When Ru4Pt (P-3m1) (biaxial ε∥ = -1%, (0001) plane) is calculated with DFT-PBE, the average volume per atom is 14 Å³ per atom.